DFT results

formula; symmetry; case; functional; remark; result
Fe-Pt-Pd-Ni compound Fe₂PtPdNi₂; P4/mmm; (101) slab, 7.7 Å slab; DFT-HSE06; -; net spin moment 1.54 μB/atom
Ir-Rh compound IrRh₄; R3̄m; -; DFT-PBEsol; -; cell volume per atom 13.6 Å³/atom
V-Mo compound V₅Mo; P3̄m1; -; MS1; -; electronic density of states near the Fermi level (within about 0.4 eV) 1.397 states/eV per atom
La2AsSe; Pmmn; Ge substituting for As, 1 in 8; DFT-PBEsol; -; substitution energy 1.44 eV
AlGa₃Sb₂As₂; Amm2; -; DFT-PBEsol; -; Ga₃AlSb₄–Ga₃AlAs₄ mixing energy (Amm2 endmembers as reference) 28.77 meV atom⁻¹
rubidium magnesium chromium bromide RbMgCrBr₆; -; thin film exposing the (112̄0) face, thickness: approx. 10 Å; DFT-r2SCAN; -; net spin moment 0.33 μB/atom
bismuth telluride BiTe₂; C2/m; -; r2SCAN+D3(BJ); -; directionally averaged hole effective mass (harmonic mean) 0.154 m_e
magnesium cadmium mercury sulfide MgCdHgS₃; Cm; neutral mercury monovacancy (site 2 of 2), 24-atom cell, μi = μi(pure element); optB86b-vdW; doubtful: it includes the strain energy of another functional's geometry; ΔEf 2.95 eV
Sc₆YSe₇S; P1; near configuration; AM05; -; electronic density of states near the Fermi level (within about 0.4 eV) 0.455 states/eV per atom
(112̄0)-oriented calcium tin oxide surface; R3̄; 5.5 Å slab; r2SCAN+rVV10; -; electron affinity (EA) 3.51 eV
BaGa2SiSe6; P1; neutral Ga vacancy (site 2 of 2), 30-atom cell; LC-ωPBE; -; "calculated HOMO-LUMO energy gap ΔEHL 6.039 eV; total spin magnetic moment of the cell 1 μB; largest on-site spin moment 0.464 μB"
(110)-oriented Tl₂S₂Te surface; Cmc2₁; 5.9 Å slab; DFT-r2SCAN; -; electron affinity (EA) 2.85 eV
Al₄InP₄As; Imm2; neutral aluminum monovacancy (site 2 of 4), supercell size: 30 atoms; DFT-r2SCAN; -; "avg. 1NN radial relaxation around the defect (+ outward, − inward) -0.105 Å; largest host-atom relaxation distance 0.293 Å"
V-Cr compound VCr; Imma; (110) slab, 3.5 Å slab; DFT-PBEsol; doubtful; vacuum work function 4.31 eV
Zr3O; R-3c; Pb substituting for Zr, 1 in 24; r2SCAN+SOC; doubtful: it includes the strain energy of another functional's geometry; substitution energy 1.23 eV
molybdenum tungsten manganese silicide MoW₂Mn₆Si₃; C2/m; -; DFT-r2SCAN; -; "S-wave velocity of the polycrystalline material 3.914 km s⁻¹; Debye temperature from elastic constants 567.8 K"